Computed values

Crystal	Symmetry	Functional	Computed E_g [eV]
tetragonal TaHfBa₂O₆	P4/mmm, no. 123	r²SCAN	0.00
orthorhombic Lu₂BaO₄	Cmcm, no. 63	HSE06	4.38